With DFT (PBEsol), we obtain for BaTl2Te4 (Cccm) a volume of 37.2 Å³ per atom.
With DSH, we obtain for rhombohedral YTeF (R-3m) a calculated band gap of 1.37 eV.
With optB88-vdW, we obtain for Pd2In3 (P-3m1) a lowest optical phonon at the zone centre (negative if imaginary) of 77.95 cm⁻¹.
With DFT-LDA, we obtain for monoclinic nickel trialuminide (C2/m) a volume of 13.3 Å³ per atom.
With optB88-vdW, we obtain for tetragonal AlTiSe (P4/nmm) (using the ZrAlSe cell parameters) a density of states within about 0.2 eV of the Fermi level of 0.759 states/eV per atom.
Calculations on tetragonal ZrCu4S4 (I-42m) (+1.6% (110) biaxial strain) with DFT (PBEsol) yield a static dielectric constant of 10.4.
Calculations on hexagonal Hf5Sc (P-62m) with TM yield a formation energy of 0.00 eV per atom.
With HSE06 hybrid DFT, we obtain for tetragonal Mg2AsCl (P4/mmm) a calculated smallest direct gap of 0.711 eV.